Crystal & Space group & Case & Method & Remark & Result \\
\hline
TiSi$_{2}$ & Fddd, no. 70 & Os incorporated on the Si sublattice (OsSi), element-rich limits at μ$_{i}$ = μ$_{i}$(pure element) or where a vacancy formation energy reaches zero, other compounds neglected & DFT (r2SCAN) & not checked against measurements & solution energy of Os under Ti-rich conditions, relative to bulk Os 0.71 eV; solution energy of Os under Si-rich conditions, relative to bulk Os 1.50 eV \\
a-InGaO (In:Ga = 3:1) & - & O atom (bonded to 3 In and 1 Ga at 1.89 to 2.41 Å), defect-free, melt-quenched sample 8 & HSE06 on r²SCAN geometries & such values missed their lab check; a learned potential made the glass & electric quadrupole coupling constant C_Q of the O-17 nucleus -2.42 MHz \\
wurtzite AlN & - & Y–B defect pair (YAl–BAl), Cs geometry, charge q = +1 & HSE06 at r²SCAN's lattice & - & length of the shortest B–N bond at the defect center 1.457 Å \\
m-HfO$_{2}$ (010) slab in vacuum (P21/c, 5 cation layers) & - & no adsorbates & r²SCAN+rVV10 & not checked against measurements & interlayer spacing between cation layers 1 and 2 (numbered from the surface, averaged over both faces) 2.375 Å; interlayer spacing between cation layers 2 and 3 (numbered from the surface, averaged over both faces) 2.615 Å \\
cubic Dy$_{2}$O$_{3}$ & - & Br incorporated on the O sublattice (BrO) & hybrid DFT (HSE06) & a lower state may be missing; a further charge may be stable; this method missed its lab check & maximum stable charge state 1 e \\
gaseous NI & - & name: nitrogen monoiodide & G0W0@ωB97X-D3(BJ)//ωB97X-D3(BJ) & not checked against measurements & ionization energy of occupied level 7, counted from the highest, degenerate levels grouped 24.7 eV; ionization energy of occupied level 8, counted from the highest, degenerate levels grouped 26.8 eV \\
Si adatom on Ir(100) & - & - & transition-state theory on PBEsol with r²SCAN+rVV10's prefactor & the same calculation in r2SCAN+rVV10 missed its lab check on barriers; the prefactor is assumed, and may be tenfold off & single-path rate of place exchange between adatom and surface atom at 25 °C 1.3e-10 s⁻¹; single-path rate of place exchange between adatom and surface atom at 100 °C 5e-06 s⁻¹; single-path rate of place exchange between adatom and surface atom at 250 °C 0.84 s⁻¹; single-path rate of place exchange between adatom and surface atom at 400 °C 670 s⁻¹ \\
dipolar dissociation (DD) channel e⁻ + OsOCl$_{4}$ → O⁻ + [OsCl$_{4}$]⁺ + e⁻ (gas phase) & - & - & CCSD(T)//ωB97X-D3(BJ) & not checked against measurements; some of this molecule's thresholds have a large triples correction & thermodynamic threshold energy at 0 K 12.46 eV \\